Simulation summary

r2SCAN meta-GGA predicts that N diffusion along the Σ5 (001) twist grain boundary in fcc Ir (remark: this method missed its lab check) has an activation energy including any defect formation (along [310]) of 1.78 eV, an activation energy including any defect formation (along [-130]) of 1.78 eV, an activation energy in the easiest direction minus the bulk's of -0.48 eV and an activation energy in the easiest direction minus the bulk's, plus the segregation energy of -2.05 eV.

r2SCAN meta-GGA predicts that O diffusion along the (21-31) twin boundary in hcp Ru (remark: this method missed its lab check) has an activation energy including any defect formation (along [-12-1-3]) of 0.60 eV, an activation energy including any defect formation (in the plane, perpendicular to [-12-1-3]) of 1.71 eV, an activation energy in the easiest direction minus the bulk's of -0.53 eV and an activation energy in the easiest direction minus the bulk's, plus the segregation energy of -2.60 eV.